First-principles data

| Formula | Space group | Method | Inverse screening radius [Å⁻¹] |
|---|---|---|---|
| zinc-blende GeSi | F-43m | a fit to the RPA's screening (on r2SCAN's bands) | 1.22 |
| MgCd2Se3 | Imm2, no. 44 | a fit to the RPA's screening (on r2SCAN's bands) | 1.16 |
| Li2CdGeS4 | Pmn2_1, no. 31 | a fit to the RPA's screening (on r2SCAN's bands) | 1.22 |
| TlCdHfF7 | Cmcm, no. 63 | a fit to the RPA's screening (on r2SCAN's bands) | 1.35 |
| 1T-ZrSe2 | P-3m1, no. 164 | a fit to the RPA's screening (on r2SCAN's bands) | 1.24 |
| AgCd2InS4 | Pmn2_1, no. 31 | a fit to the RPA's screening (on r2SCAN's bands) | 1.22 |
| Mg3ZnS4 | P-43m | a fit to the RPA's screening (on r2SCAN's bands) | 1.22 |
| C40 MoSi2 | - | a fit to the RPA's screening (on r2SCAN's bands) | 1.48 |